{"formula": "t-zirconium dioxide", "case": "point defect B(i)", "xc": "DD-RSH-CAM", "remark": "a lower state may be missing; this method missed its lab check", "max. stable charge state q [e]": 3, "lowest stable charge state [e]": -1}
{"formula": "ScAl7N8", "sg": "Cm, #8", "case": "point defect Cr(i), atomically ordered alloy", "xc": "r2SCAN with HSE06 band edges", "remark": "a lower state may be missing; a charge may not be stable; the carriers may be the host's own", "max. stable charge state q [e]": 4}
{"formula": "wurtzite cadmium selenide", "case": "point defect Na(Cd)", "xc": "HSE06", "remark": "a charge may not be stable; not checked against measurements", "max. stable charge state q [e]": 1}
{"formula": "2H-WS2", "sg": "P63/mmc", "case": "Ta on W's site", "xc": "DD-RSH-CAM", "remark": "this method missed its lab check", "max. stable charge state q [e]": 0.00, "lowest stable charge state [e]": -1}
{"formula": "V_Sn point defect in a suspended SnO monolayer", "xc": "dielectric-dependent range-separated hybrid r2SCAN", "upper limit of the stable charge-state range [e]": 1, "most negative stable charge state [e]": -2}
{"formula": "tetragonal BTO", "sg": "P4mm, #99", "case": "point defect Ta(Ba)", "xc": "r2SCAN with HSE06 band edges", "remark": "the perfect host is probably unstable at 0 K; a further charge may be stable", "max. stable charge state q [e]": 3, "lowest stable charge state [e]": 1}
{"formula": "cristobalite-like germanium diselenide", "sg": "I-42d, #122", "case": "point defect P(i)", "xc": "r2SCAN+rVV10 with HSE06 band edges", "remark": "a lower state may be missing; a further charge may be stable", "max. stable charge state q [e]": 1, "lowest stable charge state [e]": -1}
{"formula": "Pb2ZrTiO6", "sg": "R3m", "case": "Nb on Zr's site", "xc": "HSE06", "remark": "this method missed its lab check", "max. stable charge state q [e]": 1}
{"formula": "tetragonal PTO", "sg": "P4mm, #99", "case": "point defect Co(Pb)", "xc": "DD-RSH-CAM", "remark": "a further charge may be stable; this method missed its lab check", "max. stable charge state q [e]": 1, "lowest stable charge state [e]": -1}
{"formula": "alpha-Al2O3", "sg": "R-3c", "case": "interstitial Ni", "xc": "HSE06", "remark": "a lower state may be missing; this method missed its lab check", "max. stable charge state q [e]": 3, "lowest stable charge state [e]": -2}
{"formula": "4H-silicon carbide", "case": "point defect Y(C), site 2a, first coordination shell 4 × Si, average site–Si distance 1.89 Å", "xc": "HSE06", "remark": "a further charge may be stable; a charge may not be stable; not checked against measurements", "max. stable charge state q [e]": 5}
{"formula": "α-gallium(III) oxide", "sg": "R-3c, #167", "case": "point defect As(Ga)", "xc": "HSE06", "remark": "a further charge may be stable", "max. stable charge state q [e]": 2, "lowest stable charge state [e]": 0.00}